DFT results

crystal & case & theory & remark & result \\
\hline
V_As+2H defect near the interface of Al$_2$O$_3$ on GaAs(001) with an As-terminated surface & 0.7 Å into the GaAs from interface 1, the upper As-terminated (001) face of GaAs against Al2O3 & DFT-r2SCAN & one site in one model; includes a wider rearrangement of the stack; the defect moves or rebonds away from this site; not checked against measurements & binding energy of 2 H relative to free atoms (positive = bound), in charge state -1 before and after 5.66 eV; binding energy relative to 2 free H atoms (positive if bound), Fermi level at mid-gap of GaAs 5.66 eV; binding energy relative to 2 free H atoms (positive if bound), Fermi level at the CBM of GaAs 5.66 eV \\
Ge vacancy with added 2 H near the interface of pseudomorphic Si0.5Ge0.5 on Si(001) & 3.5 Å into the Si0.5Ge0.5 from interface 1 & DFT-r2SCAN & one site in one model; a nearby site is lower; a lower state of another sort isn't counted; not checked against measurements & binding energy of 2 H relative to free atoms (positive = bound), in charge state 0 before and after 5.91 eV; binding energy relative to 2 free H atoms (positive if bound), Fermi level at the VBM of Si$_{0.5}$Ge$_{0.5}$ 5.91 eV \\
O vacancy plus 2 H near the a-SiO$_2$/a-InGaZnO$_4$ heterointerface, model 2 & 0.4 Å into the amorphous SiO2 from interface 1 & DFT-r2SCAN & one site in one model; includes a wider rearrangement of the stack; an unsure charge correction; not checked against measurements & binding energy of 2 H relative to free atoms (positive = bound), in charge state +2 before and after 7.17 eV; E$_b$ relative to 2 free H atoms (positive if bound), E$_F$ at midgap of a-InGaZnO$_4$ 7.17 eV \\
V_Ga + 2 H near the Al$_2$SiO$_5$/GaN(0001) interface & 3.5 Å into the GaN from interface 1, the Ga face, (0001), of GaN against Al2SiO5 & DFT-HSE06 & one site in one model; the defect moves or rebonds away from this site; includes a wider rearrangement of the stack; not checked against measurements & binding energy relative to 2 free H atoms (positive if bound), Fermi level at mid-gap of GaN 8.57 eV \\
a Si vacancy with added 2 H near the interface of pseudomorphic Si0.75Ge0.25 on Si(001) & 3.4 Å into the Si from interface 1 & HISS & one site in one model; a nearby site is lower; a lower state of another sort isn't counted; not checked against measurements & binding energy of 2 H relative to free atoms (positive = bound), in charge state 0 before and after 6.56 eV; binding energy relative to 2 free H atoms (positive if bound), Fermi level at mid-gap of Si$_{0.75}$Ge$_{0.25}$ 6.56 eV \\